Simulation summary

1. Sn<sub>4</sub>Ge<sub>7</sub>Pb (No. 156): DFT-LDA calculated E<sub>gap</sub> 0.00 eV
2. VPd (P2/m): hybrid DFT (HSE06) calculated E<sub>gap</sub> 0.00 eV
3. LuInF4 (C2/c): mBEEF calculated E<sub>gap</sub> 3.04 eV
4. Gd<sub>3</sub>RbNa<sub>2</sub>S<sub>6</sub> (No. 12): DFT (PBEsol) calculated E<sub>gap</sub> 1.77 eV
5. ordered ScSi<sub>1.5</sub>Ge<sub>0.5</sub> (No. 166): DFT (PBEsol) calculated E<sub>gap</sub> 0.00 eV
6. In<sub>2</sub>B<sub>2</sub>AsSb<sub>3</sub> (No. 25): HSE12s+SOC calculated E<sub>gap</sub> 0.00 eV
7. Fe<sub>2</sub>CuAl<sub>3</sub> (No. 123), uniaxial strain ∥ [110]: +1.5%, transverse dimensions constant: DFT-LDA calculated E<sub>gap</sub> 0.00 eV
8. In7PAs6 (R3m), at 6 GPa: WC calculated E<sub>gap</sub> 0.20 eV
9. YNi<sub>2</sub>In<sub>4</sub> (No. 139): SCAN+rVV10 calculated E<sub>gap</sub> 0.00 eV
10. Ga<sub>4</sub>AlP<sub>3</sub>As<sub>2</sub> (No. 160), (10-10)-plane biaxial strain: +3%: hybrid DFT (HSE06) calculated E<sub>gap</sub> 1.58 eV
11. CdZn<sub>2</sub>PBr<sub>3</sub> (No. 6): r²SCAN+rVV10 calculated E<sub>gap</sub> 2.04 eV
12. Al<sub>2</sub>NP (No. 156), (11-20)-plane biaxial strain: +1.6%: DFT-LDA calculated E<sub>gap</sub> 0.00 eV
13. CaTiZnGa (No. 216): DFT-LDA calculated E<sub>gap</sub> 0.00 eV
14. Ba2LuTaO6 (Fm-3m): rSCAN calculated E<sub>gap</sub> 3.98 eV
15. Cd<sub>7</sub>Se<sub>5</sub>Te<sub>2</sub> (No. 166): hybrid DFT (HSE06) calculated E<sub>gap</sub> 0.00 eV
16. InGa<sub>2</sub>Al<sub>2</sub>As<sub>5</sub> (No. 44), same cell size and shape as InGa<sub>2</sub>Al<sub>2</sub>P<sub>5</sub>: hybrid DFT (HSE06) calculated E<sub>gap</sub> 1.73 eV